We ran r2SCAN on a (010)-oriented surface of strontium palladium antimonide SrPd2Sb (space group Pnma) (slab thickness = 10.6 Å) and found that its surface energy γ is 1.03 J/m2.
When a (100)-oriented surface of LaAg2Al2 intermetallic (space group P4/nmm) (slab thickness = 11.0 Å) is calculated with HSE06 (remark: doubtful: it includes the strain energy of another functional's geometry), the surface energy γ is 1.16 J/m2.